Calculated properties

Crystal  Space group  System  Functional  Remark  Specific surface energy [J m⁻²]
(11-20)-oriented As2 Hf4 P1 Sb1 surface  P-6m2, No. 187  5.6-Å-thick slab  r2SCAN+rVV10  doubtful: it includes the strain energy of another functional's geometry  1.73
(010)-oriented Ga3 N1 P2 surface  Imm2, No. 44  16.4-Å-thick slab  DFT-LDA  doubtful: it includes the strain energy of another functional's geometry  1.03
(110)-oriented Ba2 Bi2 Mg1 surface  Cmc2_1, No. 36  4.8-Å-thick slab  DFT-LDA  doubtful: it includes the strain energy of another functional's geometry  0.68
(11-20)-oriented Ga2 Ir2 Mg1 Sc1 surface  P-3m1, No. 164  6.5-Å-thick slab  optB88-vdW  doubtful: it includes the strain energy of another functional's geometry  1.66
(101)-oriented Hf4 In1 Sn1 surface  P4/mcc, No. 124  4.3-Å-thick slab  HSE  doubtful: it includes the strain energy of another functional's geometry  1.58
Ti2TaSi6  C222  (001) surface, 13.1 Å film  r²SCAN  -  2.08
(100)-oriented Ge1 O3 Zn1 surface  Pnma, No. 62  5.1-Å-thick slab  rigid-ion Morse (force field)  -  1.58
(010)-oriented Ir1 Nb8 surface  Fmmm, No. 69  9.7-Å-thick slab  PET-OMAD-S (machine-learned potential)  -  2.65